{"compound": "HfZr", "space_group": "P4/mmm", "method": "r²SCAN+rVV10", "remark": "29% if the elements aren't told apart", "fractional area of the dominant set of symmetry-equivalent faces on the Wulff polyhedron [%]": 22}